We ran r2SCAN+D4 on tetragonal Ca4InSb (P4/mmm) and found that its density of states within about 0.4 eV of the Fermi level is 0.336 states/eV per atom. When Bi substituting for Nb (next to 2 C and 4 N) in Ta2Nb2CN3 (Cm) (25% Bi) is calculated with DFT-HSE06, the density of states within about 0.4 eV of the Fermi level is 0.255 states/eV per atom. We ran vdW-DF2 on Ta substituting for Sb in Cu3SbS4 (Pmn21) (1 in 4) and found that its density of states within about 0.4 eV of the Fermi level is 0.247 states/eV per atom. When monoclinic Ti8C4O3 (C2/m) is calculated with DFT-HSE06, the density of states within about 0.4 eV of the Fermi level is 0.305 states/eV per atom.